{"compound": "aqueous oxidation of the Si-Si bond of Si(OSiH3)(SiH3)(OH)-SiH3 (a cluster model of silicon with oxygen) by HO2⁻", "system": "3 further explicit waters, etchant at 1 mol/L, multistep oxidation", "method": "ωB97M-V/SMD//B3LYP-D4", "remark": "this method missed its lab check", "free energy of the pre-reaction complex with respect to the isolated reactants at 25 °C [kJ/mol]": -16.4, "first transition-state free energy referenced to the reactants at infinite separation (silicon–oxygen bond formation, 25 °C) [kJ/mol]": 11.5, "free energy of the adduct intermediate relative to the isolated reactants at 25 °C [kJ/mol]": -10.9, "ΔG‡ of TS2 for Si–O formation with Si–Si cleavage, O–O cleavage and H transfer at 25 °C, measured from the separated reactants [kJ/mol]": 12.9, "Gibbs energy ΔG of the post-reactive complex relative to the reactants at infinite separation (25 °C) [kJ/mol]": -565.8}
{"compound": "polar orthorhombic (Pca21) HfO2 with Lu on 3.12% of the cation sites and Nb on 3.12% of the cation sites", "system": "stress-free, one quasi-random Hf30LuNbO64 cell", "method": "DFT (r2SCAN)", "remark": "not checked against measurements", "unit-cell parameter a [Å]": 5.251, "unit-cell dimension along the b axis [Å]": 5.032, "cell length c [Å]": 5.063}